Computed values

- Co3NiGa2 [P-3m1, #164]: DFT-PBEsol density of states within about 0.2 eV of the Fermi level 0.879 states/eV per atom, spin polarisation near the Fermi level -42.03 %, largest spin moment on one atom 0.577 μB
- Sc4RhCo3 [P4/mmm, #123]: DFT-PBEsol (remark: doubtful: the average over energy may be far from the value at the Fermi level itself, and can even change the other way) density of states within about 0.2 eV of the Fermi level 0.476 states/eV per atom
- ScCoC2 [P4/nmm, #129]: DFT-r2SCAN density of states within about 0.2 eV of the Fermi level 0.137 states/eV per atom
- ordered Sb2SSe0.5Te1.5 [Imm2, #44]: BEEF-vdW density of states within about 0.2 eV of the Fermi level 0.429 states/eV per atom
- AgCu [P4/mmm, #123]: DFT-HSE06 density of states within about 0.2 eV of the Fermi level 0.226 states/eV per atom, mean Fermi velocity 15.03 10⁵ m/s
- Fe3Al [Fm-3m], +1.5% uniaxial strain along [110], other dimensions held: HSEsol density of states within about 0.2 eV of the Fermi level 0.392 states/eV per atom, spin polarisation near the Fermi level -39.48 %, largest spin moment on one atom 2.906 μB; vs observed: unstrained Fe3Al (D03, Fm-3m): ordered moment 2.14 μB (for Fe, the other Fe site, not Fe1)
- In4AlN3As2 [Cm, #8], +2% uniaxial strain parallel to [010]: r²SCAN+D3(BJ) density of states within about 0.2 eV of the Fermi level 0.051 states/eV per atom
- tin ditelluride (SnTe2) [R-3m, #166], at a pressure of 2 GPa: rev-vdW-DF2 density of states within about 0.2 eV of the Fermi level 0.590 states/eV per atom
- PbGe3C2 [P3m1, #156], cell parameters taken from SnGe3C2: DFT-r2SCAN density of states within about 0.2 eV of the Fermi level 0.110 states/eV per atom
- CoGaGe [P4/nmm], +2.4% biaxial strain in the (001) plane: rMS-RPBEl density of states within about 0.2 eV of the Fermi level 0.335 states/eV per atom, spin polarisation near the Fermi level 13.44 %, largest spin moment on one atom 0.682 μB
- Ta3MoC4 [Pm-3m, #221]: DFT (LDA) density of states within about 0.2 eV of the Fermi level 0.413 states/eV per atom
- ordered Zr0.8Ti0.2N [C2/m, #12], cell parameters taken from Zr4TiO5: LDA+U density of states within about 0.2 eV of the Fermi level 0.369 states/eV per atom
- RhIn2 [Fm-3m, #225]: DFT-r2SCAN density of states within about 0.2 eV of the Fermi level 0.493 states/eV per atom, mean Fermi velocity 8.877 10⁵ m/s, shear modulus (Hill average) 31.49 GPa, Young's modulus (Hill average) 86.02 GPa, elastic constant C11 148.3 GPa, elastic constant C12 85.91 GPa
- YIr2In [P6_3/mmc, #194], [1-100] axis strained by +4.5%, remaining dimensions unchanged: MS-B86bl (remark: doubtful: the average over energy may be far from the value at the Fermi level itself, and can even change the other way) density of states within about 0.2 eV of the Fermi level 0.993 states/eV per atom
- AgCu2GaTe4 [I-42m, #121]: N12 density of states within about 0.2 eV of the Fermi level 0.626 states/eV per atom
- UIrGa5 [P4/mmm, #123], [100] axis strained by +1.5%, remaining dimensions unchanged: r²SCAN+SOC density of states within about 0.2 eV of the Fermi level 0.562 states/eV per atom